Computed values

[r2SCAN meta-GGA] KLi6TaO6 (space group R-3m, No. 166): centre of the most intense infrared absorption band = 501 cm⁻¹, IIR of the strongest band = 3986 km/mol, IR intensity summed over all modes = 8859 km/mol, frequency of the highest polar LO mode = 744 cm⁻¹
[r2SCAN+rVV10 and r2SCAN] Sr5SnS6 (space group C2/m, No. 12): centre of the most intense infrared absorption band = 151 cm⁻¹, IIR of the strongest band = 699 km/mol, IR intensity summed over all modes = 5074 km/mol, frequency of the highest polar LO mode = 288 cm⁻¹
[r2SCAN and HSE06] KFeS2 (space group C2/c, No. 15): centre of the most intense infrared absorption band = 310 cm⁻¹, IIR of the strongest band = 348 km/mol, IR intensity summed over all modes = 724 km/mol, frequency of the highest polar LO mode = 401 cm⁻¹
[r2SCAN meta-GGA] ZnSnWO6 (space group P-31c, No. 163): centre of the most intense infrared absorption band = 643 cm⁻¹, IIR of the strongest band = 2217 km/mol, IR intensity summed over all modes = 11338 km/mol, frequency of the highest polar LO mode = 792 cm⁻¹
[r2SCAN+rVV10 and PBEsol+U] trigonal FeGa2S4: centre of the most intense infrared absorption band = 287 cm⁻¹, IIR of the strongest band = 921 km/mol, IR intensity summed over all modes = 1764 km/mol, frequency of the highest polar LO mode = 421 cm⁻¹
[r2SCAN+rVV10 and PBEsol+U] Bi4MnSe7 (space group C2/m, No. 12): centre of the most intense infrared absorption band = 61 cm⁻¹, IIR of the strongest band = 2224 km/mol, IR intensity summed over all modes = 6345 km/mol, frequency of the highest polar LO mode = 229 cm⁻¹
[r2SCAN+U and HSE06] Pb3Mn3(TeO6)(PO4)2 (space group P321, No. 150): centre of the most intense infrared absorption band = 991 cm⁻¹, IIR of the strongest band = 2387 km/mol, IR intensity summed over all modes = 15384 km/mol, frequency of the highest polar LO mode = 1100 cm⁻¹
[r2SCAN meta-GGA] YMgO(BO3) (space group Pnma, No. 62): centre of the most intense infrared absorption band = 1199 cm⁻¹, IIR of the strongest band = 1031 km/mol, IR intensity summed over all modes = 5306 km/mol, frequency of the highest polar LO mode = 1376 cm⁻¹
[r2SCAN meta-GGA] KMoO2(PO4) (space group Fddd, No. 70): centre of the most intense infrared absorption band = 894 cm⁻¹, IIR of the strongest band = 1613 km/mol, IR intensity summed over all modes = 7801 km/mol, frequency of the highest polar LO mode = 1202 cm⁻¹
[r2SCAN meta-GGA] M-YTaO4 (space group C2/c, No. 15): centre of the most intense infrared absorption band = 547 cm⁻¹, IIR of the strongest band = 1251 km/mol, IR intensity summed over all modes = 6039 km/mol, frequency of the highest polar LO mode = 834 cm⁻¹
[r2SCAN+rVV10 and r2SCAN] cubic Cs3Sb: centre of the most intense infrared absorption band = 46 cm⁻¹, IIR of the strongest band = 170 km/mol, IR intensity summed over all modes = 314 km/mol, frequency of the highest polar LO mode = 94 cm⁻¹
[r2SCAN meta-GGA] Lu3AlO6 (space group Cmc21, No. 36): centre of the most intense infrared absorption band = 242 cm⁻¹, IIR of the strongest band = 766 km/mol, IR intensity summed over all modes = 7111 km/mol, frequency of the highest polar LO mode = 808 cm⁻¹
[r2SCAN meta-GGA] HfZrSi2O8 (space group I-4m2, No. 119): centre of the most intense infrared absorption band = 872 cm⁻¹, IIR of the strongest band = 4948 km/mol, IR intensity summed over all modes = 11931 km/mol, frequency of the highest polar LO mode = 1105 cm⁻¹
[r2SCAN meta-GGA] CaBiO2F (space group P21/m, No. 11): centre of the most intense infrared absorption band = 291 cm⁻¹, IIR of the strongest band = 825 km/mol, IR intensity summed over all modes = 3093 km/mol, frequency of the highest polar LO mode = 661 cm⁻¹
[r2SCAN+rVV10 and r2SCAN] TlErSe2 (space group R-3m, No. 166): centre of the most intense infrared absorption band = 127 cm⁻¹, IIR of the strongest band = 634 km/mol, IR intensity summed over all modes = 976 km/mol, frequency of the highest polar LO mode = 201 cm⁻¹
[r2SCAN meta-GGA] Ca6SnO8 (space group Fm-3m, No. 225): centre of the most intense infrared absorption band = 305 cm⁻¹, IIR of the strongest band = 5528 km/mol, IR intensity summed over all modes = 9727 km/mol, frequency of the highest polar LO mode = 583 cm⁻¹
[r2SCAN+U and HSE06] Sr3FeRhO6 (space group R-3c, No. 167): centre of the most intense infrared absorption band = 563 cm⁻¹, IIR of the strongest band = 1464 km/mol, IR intensity summed over all modes = 6860 km/mol, frequency of the highest polar LO mode = 640 cm⁻¹
[r2SCAN meta-GGA] SrCa3Sn4O12 (space group Pm, No. 6): centre of the most intense infrared absorption band = 295 cm⁻¹, IIR of the strongest band = 2132 km/mol, IR intensity summed over all modes = 14816 km/mol, frequency of the highest polar LO mode = 734 cm⁻¹
[r2SCAN+rVV10 and r2SCAN] HgCdTe2 (space group P-4m2, No. 115): centre of the most intense infrared absorption band = 118 cm⁻¹, IIR of the strongest band = 291 km/mol, IR intensity summed over all modes = 565 km/mol, frequency of the highest polar LO mode = 156 cm⁻¹
[r2SCAN and HSE06] olivine Fe2SiS4: centre of the most intense infrared absorption band = 533 cm⁻¹, IIR of the strongest band = 659 km/mol, IR intensity summed over all modes = 2838 km/mol, frequency of the highest polar LO mode = 573 cm⁻¹
[r2SCAN+U and HSE06] Ag2MnF6 (space group P42/mnm, No. 136): centre of the most intense infrared absorption band = 562 cm⁻¹, IIR of the strongest band = 1207 km/mol, IR intensity summed over all modes = 2342 km/mol, frequency of the highest polar LO mode = 638 cm⁻¹
[r2SCAN+rVV10 and r2SCAN] Ba6Te5Se (space group C2/m, No. 12): centre of the most intense infrared absorption band = 102 cm⁻¹, IIR of the strongest band = 328 km/mol, IR intensity summed over all modes = 1795 km/mol, frequency of the highest polar LO mode = 147 cm⁻¹
[r2SCAN+U and HSE06] MgMnF6 (space group R-3, No. 148): centre of the most intense infrared absorption band = 612 cm⁻¹, IIR of the strongest band = 1200 km/mol, IR intensity summed over all modes = 2862 km/mol, frequency of the highest polar LO mode = 743 cm⁻¹
[r2SCAN meta-GGA] LaMgAuP2 (space group P3m1, No. 156): centre of the most intense infrared absorption band = 231 cm⁻¹, IIR of the strongest band = 1091 km/mol, IR intensity summed over all modes = 3004 km/mol, frequency of the highest polar LO mode = 356 cm⁻¹